Computed values

Calculations on LaThAg4 (P6/mmm) (1 + 1 superlattice) with GGA-PBEsol yield a volume of 22.6 Å³ per atom.

Calculations on NiAgCu₂ (No. 139) with SevenNet-0 (machine-learned potential) yield a volume of 13.1 Å³ per atom.